First-principles data

When SrNiGe2 (Cmcm) (+2.4% biaxial strain in the (010) plane) is calculated with DFT-PBEsol, the calculated E_gap is 0.0 eV.
When monoclinic AsAl3N3Sb (Cm) is calculated with HISS, the calculated E_gap is 0.0 eV.
When monoclinic Nb2Te9 (C2/c) (at the lattice parameters of V2Te9) is calculated with rev-vdW-DF2, the calculated E_gap is 0.0 eV.
When tetragonal Ti4RuAu (P4/mmm) is calculated with OFR2, the calculated E_gap is 0.0 eV.
When Au3Ag2Zn (Cmmm) is calculated with optPBE-vdW, the calculated E_gap is 0.0 eV.
When NiAuCu3In (P3m1) is calculated with hybrid DFT (HSE06), the calculated E_gap is 0.0 eV.
We ran GW (G0W0@r²SCAN) on orthorhombic MoF6 ([001] axis strained uniaxially by +1.5%) and found that its calculated E_gap is 7.6 eV.
We ran DFT (LDA) on trigonal ZrCo2NiSi5 (P3m1) and found that its calculated E_gap is 0.0 eV.